First-principles data

AgMn2GeTe4 (space group I-42m) by r2SCAN+rVV10 => mean phonon frequency (Ag) 77 cm-1, mean phonon frequency (Mn) 154 cm-1, mean phonon frequency (Ge) 153 cm-1, mean phonon frequency (Te) 96 cm-1
Ni3O4 (space group No. 65) by r2SCAN+U => mean phonon frequency (Ni) 281 cm-1, mean phonon frequency (O) 485 cm-1
Y5Co2O12 (space group P1) by r2SCAN+U => mean phonon frequency (Y) 194 cm-1, mean phonon frequency (Co) 343 cm-1, mean phonon frequency (O) 434 cm-1
CaIr2O6 (space group No. 62) by r2SCAN => mean phonon frequency 360 cm-1, Debye temperature of the mean phonon frequency 691 K, widest phonon gap 0 cm-1, zero point energy 67.0 meV/atom, isochoric specific heat at 298 K 0.329 J/(g K)
ClCs3O (space group No. 62) by r2SCAN+rVV10 => mean phonon frequency (Cs) 62 cm-1, mean phonon frequency (O) 208 cm-1, mean phonon frequency (Cl) 105 cm-1
LiU3O8 (space group Amm2) by r2SCAN+U => mean phonon frequency (Li) 375 cm-1, mean phonon frequency (U) 148 cm-1, mean phonon frequency (O) 352 cm-1
CdGa4P4S (space group R3m) by r2SCAN => mean phonon frequency (Cd) 104 cm-1, mean phonon frequency (Ga) 178 cm-1, mean phonon frequency (P) 315 cm-1, mean phonon frequency (S) 267 cm-1
H4K2Pd (space group No. 139) by r2SCAN => mean phonon frequency (K) 106 cm-1, mean phonon frequency (Pd) 110 cm-1, mean phonon frequency (H) 1010 cm-1
Bi2FeSnO6 (space group P21/c) by r2SCAN+U => mean phonon frequency (Bi) 99 cm-1, mean phonon frequency (Fe) 186 cm-1, mean phonon frequency (Sn) 207 cm-1, mean phonon frequency (O) 368 cm-1
Cs4O4Zr (space group No. 14) by r2SCAN+rVV10 => mean phonon frequency (Cs) 67 cm-1, mean phonon frequency (Zr) 234 cm-1, mean phonon frequency (O) 315 cm-1
Ba4AgSb3O12 (space group Im-3m) by r2SCAN => mean phonon frequency (Ag) 130 cm-1, mean phonon frequency (Ba) 97 cm-1, mean phonon frequency (Sb) 224 cm-1, mean phonon frequency (O) 360 cm-1
Ge8Ni5Sc9 (space group No. 71) by r2SCAN => mean phonon frequency (Sc) 196 cm-1, mean phonon frequency (Ni) 170 cm-1, mean phonon frequency (Ge) 178 cm-1